Computed values

When Pb$_3$Cd$_2$SeTe$_4$ (R$\bar{3}$m, #166) is calculated with MACE-MPA-0 (machine-learned potential), the volume is 31.6 Å³/atom.